We ran r2SCAN meta-GGA on Mo-site W in the (112)[1-10] symmetric tilt GB of MoSi2 (C11b) (segregant areal density 4.89 nm^-2) (remark: the solute's site lies off the boundary plane) and found that its shortest W–Si interatomic distance is 2.59 Å, its Bader charge qB of the W impurity is 0.32 e and its GB expansion along the plane normal, referenced to the clean GB is -0.01 Å.